DFT results

| Formula | System | Functional | Remark | Infrared intensity (per cell, field normal to the surface) [km/mol] |
|---|---|---|---|---|
| α-cristobalite SiO2(101) with 4.9 single silanols per nm² | band of the O-H stretch of weakly hydrogen-bonded OH bonded to Si (the lower in wavenumber of 2 such; 3 modes per cell) at the reacting site before the step O-SiMe3* + WF6 → O-WF5* + SiMe3F (earlier: SiMe3(NMe2) binds at O-H and loses NMe2 as HNMe2), 1.6 nm² cell | r2SCAN+rVV10 | not checked against measurements | 48 |